Computed values

| formula | symmetry | case | theory | remark | surface energy [J/m²] |
|---|---|---|---|---|---|
| Ca2Cl3Br | P-6m2 | (11-20)-oriented surface, 9.4 Å thick film | DFT (PBEsol) | - | 0.1 |
| TiN | - | (110)-oriented surface, 9.0 Å thick film | WC | doubtful: it includes the strain energy of another functional's geometry | 2.9 |
| MnPd2Li | Fm-3m | (110)-oriented surface, 8.5 Å thick film | DFT (r2SCAN) | doubtful: it includes the strain energy of another functional's geometry | 1.3 |
| Ga3NAs2 | Imm2 | (100)-oriented surface, 5.7 Å thick film | DFT (r2SCAN) | doubtful: it includes the strain energy of another functional's geometry | 0.8 |
| FeCoMn2 | F-43m | (110)-oriented surface, 4.0 Å thick film | LDA (VWN) | doubtful: it includes the strain energy of another functional's geometry | 3.2 |
| CoFe | Pm-3m | (110)-oriented surface, 6.0 Å thick film | MACE-MPA-0 (machine-learned potential) | - | 2.4 |
| α-PbO2-type SnO2 | Pbcn | (001) surface, 10.5 Å film | CHGNet 0.3.0 (machine-learned potential) | - | 1.0 |
| Fe5PtNi4 | Pmmm | (110)-oriented surface, 8.4 Å thick film | MACE-MPA-0 (machine-learned potential) | - | 2.0 |